{"formula": "Si0.5Ge0.5(100)-(2×1):H surface (initially one H per dimer atom) with HF added at a coverage of 3.3 nm⁻²", "case": "recoil ejection of GeH2 from the surface, GeH2 with 2 Ge-Si bonds to the surface given 6.368 eV of translational energy straight out along the normal, its Ge starting 3.16 Å under the highest atom, single run in a 1.22 nm² cell at 0 K", "xc": "r2SCAN molecular dynamics", "backward pull on the GeH2 unit 309.34 fs into the trajectory [eV/Å]": 0.03, "backward pull on the GeH2 unit 405.34 fs into the trajectory [eV/Å]": 0.04, "backward pull on the GeH2 unit 510.34 fs into the trajectory [eV/Å]": 0.03, "backward pull on the GeH2 unit 627.34 fs into the trajectory [eV/Å]": 0.02}